15R-zinc monosulfide (space group R3m, No. 160), (112̄0)-oriented surface, 5.7 Å film / PBEsol / calculated band gap: 2.66 eV [observed: bulk ZnS (β, F-43m): band gap 3.6 eV (0 K)]
SrF₂ (strontium difluoride), (110)-oriented film, about 8 Å thick, with Ca for the outermost Sr / optB88-vdW / calculated band gap: 5.66 eV
Mg₄Se₃Te (space group Cm, No. 8), (010)-oriented surface, 6.5 Å film / HSE06+D3(BJ) / calculated band gap: 3.57 eV
Al₂PAs (space group P3m1, No. 156) / PBE / calculated band gap: 1.71 eV